Sc3Ni (Cmcm) / PBEsol / formation energy: -0.2 eV/atom
ScV2Ga4 (I4/mmm), at 8 GPa / PBEsol+DMFT / largest lasting moment of a d shell in the paramagnet: 0.236 μB / largest instantaneous moment of a d shell: 1.884 μB / mass enhancement of the quasiparticles: 1.228
Ag₂AlBSe₄ (No. 82) / HSE06 / computed band gap: 2.4 eV
CS2 (P42/mnm), +2.25% biaxial strain in the (001) plane, other dimensions held / PET-OMAD-S+D3(BJ) (machine-learned potential) (remark: doubtful: it relaxed to a cell whose proportions differ from the given one's by over 8%) / lowest optical phonon at the zone centre (negative if imaginary): 38.42 cm⁻¹